Simulation summary

| compound | symmetry | case | method | remark | theoretical band gap [eV] | measured |
|---|---|---|---|---|---|---|
| orthorhombic Sn | Immm | pressurized to 1 GPa | LDA (VWN) | - | 0.0 | Sn (α) at ambient pressure: band gap 0.0 eV (0 K, direct) |
| fluorite-type SnO2 | Fm-3m | in the unit cell of ZrO2 | PBE | doubtful: the gap is so narrow that the bands may be crossed or inverted | 0.0 | unstrained SnO2 (tetragonal): band gap 3.6 eV (bulk value) |